Computed values

Within MS2, Ge2In2STe4 (Cm, no. 8) (remark: doubtful: the gap is so narrow that the bands may be crossed or inverted) is found to have a theoretical band gap of 0.09 eV. Pb2ZrNbO6 (P4/mmm) was studied in SevenNet-l3i5 (machine-learned potential), where its bulk modulus equals 152 GPa. TiF2Br2 (Cmmm) (-1% biaxial strain in the (010) plane) was studied in PBE+D3(BJ), where its lattice constant a equals 3.871 Å, its lattice constant b equals 16.05 Å, its lattice constant c equals 3.866 Å, its density equals 3.396 g/cm³, its mean distance to the nearest neighbour equals 2.124 Å and its shortest distance from Br to its first shell of neighbours equals 2.409 Å. Within SevenNet-0 (machine-learned potential), CsNaNiF4 (I4mm, no. 107) (remark: without LO-TO splitting) is found to have a highest zone-center phonon of 392 cm⁻¹. Within MACE-MPA-0 (machine-learned potential), rock-salt lanthanum monoarsenide (Fm-3m, no. 225) (-1% isotropic strain within the (001) plane) is found to have a lowest optical phonon at the zone centre (negative if imaginary) of 115.6 cm⁻¹. Within r2SCAN, rock-salt indium mononitride is found to have a theoretical band gap of 0.44 eV. In experiments on InN (phase not stated), the band gap is 0.7 eV (approximate, revised value). Within RPBE, TiVMnFe (P4mm, no. 99) is found to have a mean Fermi velocity of 3.367 10⁵ m/s. cubic antiperovskite lithium oxide chloride (+1.5% isotropic strain within the (111) plane) was studied in PBEsol (remark: without LO-TO splitting), where its highest zone-center phonon equals 543 cm⁻¹. Within PBE, MnZnO2 (Pmc21) (-3% biaxial strain in the (001) plane, other dimensions held) is found to have a largest spin moment on one atom of 4.342 μB, an energy relative to the unstrained cell of 20.96 meV/atom and a mean in-plane stress, positive in tension of -8.753 GPa. ordered Ba0.5Ca0.5TaO3 (I-42m, no. 121) (cell parameters taken from SrCaTa2O6) was studied in PBE, where its mean distance to the nearest neighbour equals 2.155 Å and its mean distance from the Ba site to its 12 nearest neighbours equals 2.855 Å. Within WC, Ga3Al3As5Sb (P3m1, no. 156) (remark: doubtful: it includes the strain energy of another functional's geometry) is found to have a formation energy of -0.31 eV per atom. Sc5AlN6 (R3) was studied in MACE-MPA-0 (machine-learned potential) (remark: doubtful), where its shear modulus (Hill average) equals 71.59 GPa, its Young's modulus (Hill average) equals 186.9 GPa, its elastic constant C11 equals 225.8 GPa, its elastic constant C12 equals 147.5 GPa, its elastic constant C13 equals 108.1 GPa and its elastic constant C33 equals 263.4 GPa.